Pt$_{2}$FeTa in I4/mmm
functional: r2SCAN
shear modulus: 118 GPa
Young's modulus: 307 GPa

Be$_{2}$Rh$_{7}$Th$_{3}$ in R$\bar{3}$m
functional: r2SCAN
shear modulus: 38 GPa
Young's modulus: 107 GPa

NbSr$_{2}$O$_{4}$ in I4/mmm
functional: r2SCAN+rVV10
shear modulus: 71 GPa
Young's modulus: 183 GPa

Ta$_{3}$Mg$_{5}$N$_{8}$ in R$\bar{3}$m
functional: r2SCAN
shear modulus: 157 GPa
Young's modulus: 378 GPa

Bi$_{2}$RuZr$_{6}$ in P$\bar{6}$2m
functional: r2SCAN
shear modulus: 55 GPa
Young's modulus: 142 GPa

Nb$_{4}$Ta$_{4}$Ti in I4/mmm
functional: r2SCAN
shear modulus: 43 GPa
Young's modulus: 120 GPa

In$_{2}$ZnSiN$_{4}$ in I$\bar{4}$2m
functional: r2SCAN
shear modulus: 79 GPa
Young's modulus: 206 GPa

perovskite MnVO3 in Pnma
functional: r2SCAN+U
shear modulus: 97 GPa
Young's modulus: 250 GPa

Zr4ON3 in Cmmm
functional: r2SCAN
shear modulus: 129 GPa
Young's modulus: 328 GPa

Ir$_{3}$Rh$_{2}$ in I4/mmm
functional: r2SCAN
shear modulus: 207 GPa
Young's modulus: 516 GPa

Sc2InSn3 in I41/amd
functional: r2SCAN
shear modulus: 42 GPa
Young's modulus: 105 GPa

Bi$_{2}$Au$_{2}$SrBa in P$\bar{3}$m1
functional: r2SCAN+rVV10
shear modulus: 26 GPa
Young's modulus: 66 GPa